{"formula": "rhombohedral Hf2ZrSiO8", "sg": "R3m", "xc": "r2SCAN", "formation energy [eV/atom]": -3.17}
{"formula": "orthorhombic ordered Cd0.5Zn0.5O", "sg": "Pmc21", "xc": "r2SCAN+rVV10", "calculated band gap Eg [eV]": 0.40}
{"formula": "rhombohedral GaBP2", "sg": "R3m", "case": "+1% uniaxial strain along [0001]", "xc": "PBEsol", "calculated band gap Eg [eV]": 0.24}
{"formula": "Cd4SiS6", "sg": "Cc", "lab value": "band gap = 2.75 eV (monoclinic)", "xc": "PBE+D4", "calculated minimum vertical band gap [eV]": 1.564}
{"formula": "wurtzite AlAs", "sg": "P63mc", "lab value": "AlAs (cubic, F-43m): density = 3.76 g/cm³ (300 K)", "xc": "PBEsol", "unit-cell edge length a [angstrom]": 4.009, "cell parameter along the c axis [angstrom]": 6.587, "calculated density [g/cm^3]": 3.692, "mean nearest-neighbor separation [angstrom]": 2.458}
{"formula": "tetragonal potassium scandium tin oxide (KScSn2O6)", "sg": "P4/mmm", "xc": "PBE", "average electron effective mass [m_0]": 0.21}
{"formula": "tetragonal lithium copper indium telluride (LiCuIn2Te4)", "sg": "I-4", "case": "+1% biaxial strain in the (001) plane", "xc": "PET-MAD-S 1.6 (machine-learned potential)", "volume per atom [A^3/atom]": 31.8}
{"formula": "HfPtSe4", "case": "sheet", "xc": "HSEsol", "calculated band gap Eg [eV]": 1.56}